Calculated properties

hybrid DFT (HSE06) predicts that a neutral Ni vacancy in Nb3Ni (space group Pm-3n) (32-atom cell, Ni-rich) (remark: doubtful: it includes the strain energy of another functional's geometry) has an E$_{form}$ of 3.4 eV.
HSE12s gives the Co$_{2}$Ag$_{2}$Cu(001) surface (space group C2/m) (slab thickness = 16.6 Å) an average DOS within approximately ±0.2 eV of the Fermi level of 0.262 states/eV per atom, a spin polarization P close to the Fermi level of -11.31 % and a maximum local spin moment of 2.388 μB.
hybrid DFT (HSE06) predicts that silicon-site antimony ($\mathrm{Sb_{Si}}$) in Fe$_{2}$GeSi (space group P4/mmm) (substituted fraction x = 1/8) (remark: doubtful: it includes the strain energy of another functional's geometry) has a substitution energy of 3.4 eV.
r²SCAN+SOC predicts that Sc$_{3}$Pd$_{2}$Cu (space group P$\bar{3}$m1) (remark: doubtful: it includes the strain energy of another functional's geometry) has a heat of formation of -0.7 eV per atom.
hybrid DFT (HSE06) predicts that the YPdBC(100) surface (space group P4/nmm) (slab thickness = 11.1 Å) (remark: doubtful) has a WF of 3.6 eV.
hybrid DFT (HSE06) gives a neutral vacant sulfur site ($\mathrm{Va_{S}}$) (site 2 of 3) in In$_{2}$Ga$_{2}$S$_{5}$Se (space group C2) (30-atom simulation cell, with respect to the elemental phases) (remark: doubtful: it includes the strain energy of another functional's geometry) an E$_{form}$ of 3.0 eV.
DFT (r2SCAN) predicts that aluminum-site lead ($\mathrm{Pb_{Al}}$) (site 2 of 4) in Hf$_{3}$WAl$_{8}$ (space group R3m) (substituted fraction x = 1/32) has an average DOS within approximately ±0.4 eV of the Fermi level of 0.474 states/eV per atom.
r²SCAN+SOC predicts that the Mg$_{5}$In(100) surface (space group Amm2) (slab thickness = 4.8 Å) (remark: doubtful) has an average DOS within approximately ±0.2 eV of the Fermi level of 0.595 states/eV per atom.
hybrid DFT (HSE06) predicts that Pt$_{2}$Zn$_{4}$AlSi (space group P$\bar{6}$m2) has a calculated bandgap energy of 0.0 eV.
DFT-PBEsol gives the (11-20) surface of Ca2Zn2SiGe (space group P-6m2) (4.2 Å film) an E$_{surf}$ of 1.1 J/m^2.
TPSS predicts that boron-site silicon ($\mathrm{Si_{B}}$) in calcite-type YbBO$_{3}$ (substituted fraction x = 1/8) (remark: 4f moments left out) has a net μ$_{spin}$ per cell of 1 μB and a maximum local spin moment of 0.262 μB.
hybrid DFT (HSE06) gives the Y$_{5}$AgIn$_{4}$(101) surface (space group P4/mmm) (slab thickness = 10.5 Å) a calculated bandgap energy of 0.0 eV.
hybrid DFT (HSE06) predicts that VSiGe (space group P3$_{2}$12) (remark: doubtful: it includes the strain energy of another functional's geometry) has a heat of formation of -0.3 eV per atom.
vdW-DF2 predicts that the Sr$_{2}$NF(001) surface (space group Fd$\bar{3}$m) (slab thickness = 13.2 Å) has an ionization potential of 3.0 eV.
HSE12s gives a neutral Ti vacancy (site 1 of 2) in HfTi3Si4 (space group Pmc21) (32-atom cell) an average DOS within approximately ±0.4 eV of the Fermi level of 0.353 states/eV per atom.
revM06 predicts that arsenic-site antimony ($\mathrm{Sb_{As}}$) (site 3 of 3) in Ga$_{8}$P$_{5}$As$_{3}$ (space group P1) (substituted fraction x = 1/6) has a calculated max. energy gap near E$_{F}$ of 3.188 eV and a calculated occupied-unoccupied gap of 3.188 eV.
BEEF-vdW predicts that a (100) thin film of VRh$_{8}$ (approximately 8 Å thick, {110} in cubic notation) has an average DOS within approximately ±0.2 eV of the Fermi level of 1.235 states/eV per atom.
DFT-PBEsol predicts that neutral antisite barium on the gold sublattice ($\mathrm{Ba_{Au}}$) (8-fold site) in BaAu$_{3}$Si (space group C2/m) (30-atom supercell) has an average DOS within approximately ±0.4 eV of the Fermi level of 0.413 states/eV per atom.
HISS gives gallium-site aluminum ($\mathrm{Al_{Ga}}$) (next to 3 As and 1 P) in Ga$_{7}$P$_{4}$As$_{3}$ (space group Imm2) (substituted fraction x = 1/14) a calculated max. energy gap near E$_{F}$ of 2.205 eV and a calculated occupied-unoccupied gap of 2.205 eV.
optB88-vdW predicts that the Ir$_{8}$Ni$_{3}$(100) surface (space group C2/m) (slab thickness = 8.1 Å) (remark: doubtful: it includes the strain energy of another functional's geometry) has an E$_{surf}$ of 3.3 J/m^2.
DFT (r2SCAN) predicts that the Ni$_{3}$Sn$_{2}$Sb(100) surface (space group Cmcm) (slab thickness = 17.7 Å) has an E$_{surf}$ of 1.3 J/m^2.
hybrid DFT (HSE06) predicts that the Mg$_{2}$SeTe(10$\bar{1}$0) surface (space group R$\bar{3}$m) (slab thickness = 10.4 Å) has a calculated bandgap energy of 1.0 eV.
DFT-PBEsol predicts that Ti$_{4}$Mo$_{3}$ (space group Cm) has a volume per atom of 16 Å³/atom.
DFT (r2SCAN) gives the Nb$_{8}$In(110) surface (space group I4/mmm) (slab thickness = 13.9 Å) a WF of 4.5 eV.